crystal; case; theory; remark; result
diamond(111) with each outermost C atom bearing one H; ordered monolayer of the alkene C12H7F17 (C-H* + R-CH=CH2 → C-CH2CH2R*, R = 1H,1H,2H,2H-perfluorodecyl), 3.65 molecules per nm², 2 per cell; rev-vdW-DF2; -; "total number of gauche linkages in the tails 0 per cell; mean number of adsorbate–substrate bonds 1 per molecule; mean bond length from the molecule's C to the surface's C 1.59 Å"
uncoated RuAl(110) substrate; ordered monolayer of the thiol C11H25NS (R-SH → RS* + ½ H2, R = 11-aminoundecyl), 3.99 molecules per nm², 1 per cell; rev-vdW-DF2; r2SCAN+rVV10's magnetism here may be an artefact; "total number of gauche linkages in the tails 0 per cell; mean number of adsorbate–substrate bonds 2 per molecule; average adsorbate–substrate bond length d(S–Ru) 2.33 Å"
bare α-Al2O3(1-102) slab; ordered monolayer of the sulfonic acid C12H26O3S (R-SO3H → RSO3* + H*, R = dodecyl, H* on a surface anion), 2.74 molecules per nm², 2 per cell; rev-vdW-DF2; -; "total number of gauche linkages in the tails 0 per cell; mean number of adsorbate–substrate bonds 2 per molecule; average adsorbate–substrate bond length d(O–Al) 1.92 Å"
bare Au(111); ordered monolayer of the carboxylic acid C13H23F3O2 (R-COOH → RCOO* + ½ H2, R = 12,12,12-trifluorododecyl), 4.58 molecules per nm², 1 per cell; rev-vdW-DF2; without the herringbone reconstruction; "total number of gauche linkages in the tails 0 per cell; mean number of adsorbate–substrate bonds 2 per molecule; average adsorbate–substrate bond length d(O–Au) 2.24 Å"